Compound  Symmetry  Theory  States at the Fermi level per eV per atom of its element (Ti 3d)  States at the Fermi level per eV per atom of its element (Rh 4d)  States at the Fermi level per eV per atom of its element (Pt 5d)
Ti5RhPt2  P-4m2  r²SCAN  0.81  0.31  0.17